DFT results

DFT-PBEsol predicts that FePt$_2$Pd in Pmmm (cell parameters taken from FePt$_2$Ni) has a density of states within about 0.2 eV of the Fermi level of 1.002 states/eV per atom, a mean Fermi velocity of 3.628 10⁵ m/s, a spin polarisation near the Fermi level of 8.30 %, a largest spin moment on one atom of 2.843 μB and an orbital moment of the most magnetic element of 0.072 μB.
DFT (r2SCAN) predicts that V$_2$Cr$_3$Fe in R$\bar{3}$m has a density of states within about 0.2 eV of the Fermi level of 1.468 states/eV per atom.
hybrid DFT (HSE06) gives AgHg5Cu in I4mm a density of states within about 0.2 eV of the Fermi level of 0.264 states/eV per atom.
r2SCAN-L gives NbAg$_3$ in P4/nmm (-1.5% uniaxial deformation along [001], cell otherwise fixed) a density of states within about 0.2 eV of the Fermi level of 0.449 states/eV per atom.
DFT-PBEsol gives YFeC2 in Cc a density of states within about 0.2 eV of the Fermi level of 0.553 states/eV per atom.
MN15-L gives Nb3Si2 in P4/mbm a density of states within about 0.2 eV of the Fermi level of 0.648 states/eV per atom.
DFT (LDA) predicts that Hf$_3$Ta$_2$AlC$_2$ in P3m1 has a density of states within about 0.2 eV of the Fermi level of 0.593 states/eV per atom.
vdW-DF2 gives W$_2$SnS$_6$ in P3m1 (-3% biaxial strain in (0001), no Poisson relaxation) a density of states within about 0.2 eV of the Fermi level of 0.118 states/eV per atom.
vdW-DF2 gives lanthanum diarsenide (LaAs$_2$) in Cmmm a density of states within about 0.2 eV of the Fermi level of 0.347 states/eV per atom.
HSEsol predicts that Hf$_3$Pt$_2$NiAl$_3$ in P$\bar{6}$2m (+2.4% uniaxial deformation along [0001], cell otherwise fixed) has a density of states within about 0.2 eV of the Fermi level of 0.258 states/eV per atom.
DFT (LDA) predicts that TaWIrCo$_5$ in Amm2 has a density of states within about 0.2 eV of the Fermi level of 0.911 states/eV per atom.
DFT (LDA) predicts that TiPtRu2 in P21/m has a density of states within about 0.2 eV of the Fermi level of 0.991 states/eV per atom.